First-principles data

* Pb₃Zn₂Sn₃S₈ (Cm, No. 8): PET-OMAD-S (machine-learned potential) average volume per atom 22.5 Å³/atom
* ScIrRh2 (P4/mmm): LDA average volume per atom 14.3 Å³/atom
* Pt7Ge (Fm-3m): WC average volume per atom 15.1 Å³/atom
* Y₂TaNbSn₂ (P4̄m2, No. 115): HISS average volume per atom 23.7 Å³/atom